First-principles data

Calculations on Sc₄BBrCl₄ (space group C2/m, No. 12) with HSE06 yield a density of states N(E) averaged over approximately E_F ± 0.2 eV of 0.330 states/eV per atom.
With r2SCAN+rVV10, we obtain for the NbMoSi(0 0 1) surface (space group Pnma, No. 62) (d_slab = 4.0 Å) a density of states N(E) averaged over approximately E_F ± 0.2 eV of 0.895 states/eV per atom.
Calculations on the (101) surface of Ag3Cu2 (space group P4/nmm) (8.4 Å film) with PBEsol yield a density of states N(E) averaged over approximately E_F ± 0.2 eV of 0.322 states/eV per atom.
Calculations on AuCu₅ (space group Cmmm, No. 65) with r2SCAN yield a density of states N(E) averaged over approximately E_F ± 0.2 eV of 0.286 states/eV per atom.
Calculations on the (010) surface of Fe3B (space group Pnma) (13.0 Å film) with HSE06 yield a density of states N(E) averaged over approximately E_F ± 0.2 eV of 0.237 states/eV per atom, a spin polarization near the Fermi level of -23.30 % and a maximum local spin moment of 2.982 μB.
Calculations on the GST124(101̄1) surface (space group R3̄m, No. 166) (d_slab = 11.0 Å) with PBEsol yield a density of states N(E) averaged over approximately E_F ± 0.2 eV of 0.260 states/eV per atom.
With r2SCAN+D3(BJ)+SOC, we obtain for the Sc₅SnBi₄(1 0 0) surface (space group I4/m, No. 87) (d_slab = 9.4 Å) a density of states N(E) averaged over approximately E_F ± 0.2 eV of 0.435 states/eV per atom.
Calculations on the PdNi₂Si₄(112̄0) surface (space group R3̄m, No. 166) (d_slab = 9.1 Å) with N12 yield a density of states N(E) averaged over approximately E_F ± 0.2 eV of 0.331 states/eV per atom.